{"formula": "Rh2Cu3", "sg": "I4/mmm", "xc": "r2SCAN", "remark": "without LO-TO splitting", "maximum zone-center phonon frequency (no LO-TO splitting) [cm^-1]": 246}
{"formula": "B2NP", "sg": "R3m", "case": "+3% biaxial strain in the (10-10) plane", "xc": "PBEsol", "remark": "without LO-TO splitting", "maximum zone-center phonon frequency (no LO-TO splitting) [cm^-1]": 910}
{"formula": "LiNbO3-type zinc metagermanate", "case": "+2% [112̄0] uniaxial strain, lateral dimensions fixed", "xc": "PBEsol", "remark": "without LO-TO splitting", "maximum zone-center phonon frequency (no LO-TO splitting) [cm^-1]": 690}
{"formula": "ScNbO₄ (scandium orthoniobate)", "sg": "Cmc2₁", "case": "(001) biaxial strain, ε = +1.6%", "xc": "HSEsol", "remark": "without LO-TO splitting", "maximum zone-center phonon frequency (no LO-TO splitting) [cm^-1]": 983}
{"formula": "RbCd₄P₂Bi", "sg": "R3̄m", "xc": "PBEsol", "remark": "without LO-TO splitting", "maximum zone-center phonon frequency (no LO-TO splitting) [cm^-1]": 261}
{"formula": "La₂Ge₂Te", "sg": "R3̄m", "xc": "LDA", "remark": "without LO-TO splitting", "maximum zone-center phonon frequency (no LO-TO splitting) [cm^-1]": 168}
{"formula": "L10 AuCu", "sg": "P4/mmm", "case": "-2.4% uniaxial strain along [001]", "xc": "PET-OMat-S (machine-learned potential)", "remark": "without LO-TO splitting", "maximum zone-center phonon frequency (no LO-TO splitting) [cm^-1]": 188}
{"formula": "Ag3In2", "sg": "P-3m1", "xc": "PBEsol", "remark": "without LO-TO splitting", "maximum zone-center phonon frequency (no LO-TO splitting) [cm^-1]": 165}
{"formula": "MoCo₈", "sg": "I4/mmm", "xc": "PET-OMat-S (machine-learned potential)", "remark": "without LO-TO splitting", "maximum zone-center phonon frequency (no LO-TO splitting) [cm^-1]": 259}
{"formula": "LaAlTe₂", "sg": "Pm", "case": "-3.6% [001] uniaxial strain, lateral dimensions fixed", "xc": "PET-OMat-S (machine-learned potential)", "remark": "without LO-TO splitting", "maximum zone-center phonon frequency (no LO-TO splitting) [cm^-1]": 286}
{"formula": "PbSi₄C", "sg": "Imm2", "case": "uniaxial [010] strain of -1.2%", "xc": "r2SCAN", "remark": "doubtful: the k-mesh, or the interpolation on it, may be too coarse; without LO-TO splitting", "maximum zone-center phonon frequency (no LO-TO splitting) [cm^-1]": 621}
{"formula": "Ti₅WGa₂", "sg": "I4/mmm", "xc": "PET-OMat-S (machine-learned potential)", "remark": "without LO-TO splitting", "maximum zone-center phonon frequency (no LO-TO splitting) [cm^-1]": 255}
{"formula": "SrSb₂HfO₆", "sg": "R3", "xc": "MACE-MPA-0 (machine-learned potential)", "remark": "without LO-TO splitting", "maximum zone-center phonon frequency (no LO-TO splitting) [cm^-1]": 647}
{"formula": "PdNiGe", "sg": "P4/nmm", "xc": "PBEsol", "remark": "without LO-TO splitting", "maximum zone-center phonon frequency (no LO-TO splitting) [cm^-1]": 297}
{"formula": "AsPO₂F₆", "sg": "P1̄", "case": "at 2 GPa", "xc": "HSE06+D3(BJ)", "remark": "without LO-TO splitting", "maximum zone-center phonon frequency (no LO-TO splitting) [cm^-1]": 1231}
{"formula": "Zr₆AlSn", "sg": "P4/mmm", "xc": "PBEsol", "remark": "without LO-TO splitting", "maximum zone-center phonon frequency (no LO-TO splitting) [cm^-1]": 257}
{"formula": "LiAgRuH6", "sg": "P-6m2", "xc": "PET-OMat-S (machine-learned potential)", "remark": "without LO-TO splitting", "maximum zone-center phonon frequency (no LO-TO splitting) [cm^-1]": 1978}
{"formula": "Nb₂O₅ (diniobium pentoxide)", "sg": "C2/m", "case": "uniaxial [100] strain of +1.6%", "xc": "r2SCAN", "remark": "without LO-TO splitting", "maximum zone-center phonon frequency (no LO-TO splitting) [cm^-1]": 967, "expt.": "unstrained Nb2O5 (N, C2/m): highest zone-centre phonon 995 cm⁻¹ (298 K)"}
{"formula": "Sr₂P₂O₇ (distrontium diphosphate)", "sg": "C2/m", "xc": "PBEsol", "remark": "without LO-TO splitting", "maximum zone-center phonon frequency (no LO-TO splitting) [cm^-1]": 1074}
{"formula": "CsYCdI₆", "sg": "P312", "xc": "PET-OMAD-S+D3(BJ) (machine-learned potential)", "remark": "doubtful: it relaxed to a cell whose proportions differ from the given one's by over 8%; without LO-TO splitting", "maximum zone-center phonon frequency (no LO-TO splitting) [cm^-1]": 176}
{"formula": "TiAg2In", "sg": "F-43m", "xc": "PET-OMAD-S (machine-learned potential)", "remark": "without LO-TO splitting", "maximum zone-center phonon frequency (no LO-TO splitting) [cm^-1]": 206}
{"formula": "2H-barium nickel trioxide", "sg": "P6₃/mmc", "xc": "r2SCAN", "remark": "without LO-TO splitting", "maximum zone-center phonon frequency (no LO-TO splitting) [cm^-1]": 648}
{"formula": "Mg₃BN₃ (magnesium boronitride)", "sg": "P4/mmm", "xc": "PBEsol", "remark": "without LO-TO splitting", "maximum zone-center phonon frequency (no LO-TO splitting) [cm^-1]": 1744}
{"formula": "MgHgPb2As3P", "sg": "P1", "xc": "PET-OMAD-S+D3(BJ) (machine-learned potential)", "remark": "without LO-TO splitting", "maximum zone-center phonon frequency (no LO-TO splitting) [cm^-1]": 360}